HSE06 hybrid DFT run on Ta2Si3Ge5 (#160) finished: mean density of states in a window of roughly ±0.2 eV centred on EF = 0.400 states/eV per atom
DFT-LDA run on Pt2Cu3 (R-3m) finished: mean density of states in a window of roughly ±0.2 eV centred on EF = 0.358 states/eV per atom
r2SCAN+SOC run on AlAu (#8) finished: mean density of states in a window of roughly ±0.2 eV centred on EF = 0.260 states/eV per atom
DFT-LDA run on Mg2BiS (#166) finished: mean density of states in a window of roughly ±0.2 eV centred on EF = 0.226 states/eV per atom, Fermi-surface average of vF = 8.857 10⁵ m/s
WC run on Sc3Sb2Se (#71), uniaxial [100] strain of -1.2% finished: mean density of states in a window of roughly ±0.2 eV centred on EF = 0.388 states/eV per atom
HSE06 hybrid DFT run on CrFe4Pt (#216) finished: mean density of states in a window of roughly ±0.2 eV centred on EF = 0.241 states/eV per atom, DOS spin polarization near EF = 9.85 %, VRH shear modulus G = 76.83 GPa, Young's modulus E in the Hill approximation = 196.3 GPa, elastic modulus C11 = 254.7 GPa, elastic modulus C12 = 93.26 GPa
DFT-LDA run on NiAl3 (C2/m), -1% uniaxial strain along [100] finished: mean density of states in a window of roughly ±0.2 eV centred on EF = 0.468 states/eV per atom, Fermi-surface average of vF = 6.594 10⁵ m/s
r2SCAN+rVV10 run on TiZrTaSe6 (#156), (0001) plane strained biaxially by +0.75% finished: mean density of states in a window of roughly ±0.2 eV centred on EF = 0.369 states/eV per atom, energy difference ΔE with respect to the unstrained lattice = 1.130 meV per atom, mean in-plane normal stress in the tension-positive convention = 1.053 GPa
DFT (PBEsol) run on Rh5Pb3 (#65) finished: mean density of states in a window of roughly ±0.2 eV centred on EF = 0.608 states/eV per atom, VRH shear modulus G = 61.01 GPa, Young's modulus E in the Hill approximation = 163.7 GPa, Poisson's ratio νH in the Hill approximation = 0.342, longitudinal acoustic velocity (polycrystalline average) = 4.255 km/s, shear sound speed (polycrystalline) = 2.087 km/s
sX-LDA run on Ti3Ru (#71) finished: mean density of states in a window of roughly ±0.2 eV centred on EF = 0.847 states/eV per atom, Fermi-surface average of vF = 3.228 10⁵ m/s
DFT-LDA run on Y2Ni2Ga (#71) finished: mean density of states in a window of roughly ±0.2 eV centred on EF = 0.689 states/eV per atom
r2SCAN meta-GGA run on CuO (#131), uniaxial [001] strain of -1.2% finished: mean density of states in a window of roughly ±0.2 eV centred on EF = 0.532 states/eV per atom, Fermi-surface average of vF = 3.090 10⁵ m/s, intraband plasma frequency ωp (isotropic average) = 3.694 eV, bare in-plane plasma frequency ωp,ab = 3.099 eV, intraband plasma frequency ωp (E ∥ c) = 4.662 eV, mean ρ0 × λ over crystal directions = 12.06 10⁻¹⁶ Ω m²
r2SCAN meta-GGA run on HfVAl2 (#123) finished: mean density of states in a window of roughly ±0.2 eV centred on EF = 0.582 states/eV per atom, Fermi-surface average of vF = 3.950 10⁵ m/s, intraband plasma frequency ωp (isotropic average) = 4.553 eV, bare in-plane plasma frequency ωp,ab = 4.544 eV, intraband plasma frequency ωp (E ∥ c) = 4.570 eV, mean ρ0 × λ over crystal directions = 12.53 10⁻¹⁶ Ω m²
PBEsol+SOC run on NbCo5 (#216), pressure: 6 GPa finished: mean density of states in a window of roughly ±0.2 eV centred on EF = 1.628 states/eV per atom, highest spin magnetic moment among all atomic sites = 1.559 Bohr magnetons, maximum absolute local orbital moment = 0.087 Bohr magnetons
DFT (PBEsol) run on SbBN2 (P-4m2), on the lattice of AlBN2 finished: mean density of states in a window of roughly ±0.2 eV centred on EF = 0.377 states/eV per atom, Fermi-surface average of vF = 4.010 10⁵ m/s
DFT-LDA run on Sc5Co4Ni (#123) finished: mean density of states in a window of roughly ±0.2 eV centred on EF = 0.662 states/eV per atom, highest spin magnetic moment among all atomic sites = 0.000 Bohr magnetons